Simulation summary

We ran DFT (r2SCAN) on monoclinic Zr-Pt-Ga compound Zr2PtGa2 in C2/m, #12 and found that its maximum ρλ over the transport axes is 23.6 ×10⁻¹⁶ Ω m². When orthorhombic YMgCrS4 (yttrium magnesium chromium sulfide) in Imma, #74 is calculated with DFT (r2SCAN), the calculated electronic band gap is 1.6 eV. We ran DFT (r2SCAN) on Ca2RhGe2 in C2/m and found that its σ_abs/V for a small spherical nanoparticle in water at λ = 400–700 nm is 17 μm²/μm³ and its σ_abs/V for a small spherical nanoparticle in water at λ = 700–1350 nm is 7.4 μm²/μm³. We ran r²SCAN+rVV10 shifted to the HSE06 gap on triclinic C18H16CoN14O2 in P-1, #2 and found that its photon energy hν at the 1 per micron onset of direct absorption is 4.77 eV, its calculated energy difference ΔE (absorption onset minus band gap) is 0.92 eV, its photon energy hν at the 10 per micron onset of direct absorption is 5.14 eV, its α_direct at λ = 589 nm is 0.00 per μm and its ideal PCE at 0.5 μm absorber thickness (direct transitions only) is 0.0 %. We ran DFT (r2SCAN) on orthorhombic Ba2Pd5Si4 (barium palladium silicide) in Cmce, #64 and found that its density of states at the Fermi level is 0.36 per eV per atom. We ran r²SCAN+U on triclinic BaFeH2O11P3 in P1, #1 and found that its hole mass mh at 10 degrees from [10−1] is 4.3 m₀, its hole mass mh at 11 degrees from [111] is 12 m₀ and its hole mass mh at 8 degrees from [1−11] is 29 m₀. We ran DFT (r2SCAN) on monoclinic Au-In compound Au5In2 in C2/c, #15 and found that its cell volume per atom is 19 Å³ per atom. When orthorhombic Ta-Rh-Pd compound Ta6Rh5Pd in Immm, #71 is calculated with DFT (r2SCAN), the density of states at the Fermi level is 0.69 per eV per atom.